Calculated properties

Fe3GaBi [#166], ε_biax = +1.6% in the (0001) plane, all other strains zero / PBE / magnetic moment 1.31 μB per atom